cubic praseodymium orthogallate (PrGaO3) (space group No. 221) was studied in LDA, where its N(E) within ~0.2 eV of E_F equals 2.075 states/eV per atom, its spin polarization near E_F equals 100 % and its maximum local spin moment equals 1.968 μ_B. Within LAK, orthorhombic tungsten diphosphide (sheared by +3.6% between the [100] and [001] axes) is found to have a N(E) within ~0.2 eV of E_F of 0.166 states/eV per atom. tetragonal LaPd2GeSb (space group No. 129) was studied in vdW-DF3-opt1, where its N(E) within ~0.2 eV of E_F equals 0.418 states/eV per atom. Within GGA-PBEsol, tetragonal MoAu3 (space group No. 139) is found to have a N(E) within ~0.2 eV of E_F of 0.803 states/eV per atom, a Fermi velocity averaged over the Fermi surface of 2.610 10⁵ m/s, a spin polarization near E_F of 37.96 % and a maximum local spin moment of 0.774 μ_B.